Calculated properties

Compound; Symmetry; Theory; Energy of mixing from ThAs and ScAs in the Fm-3m structure [meV/atom]
ScThAs2; #123; rev-vdW-DF2; 100.4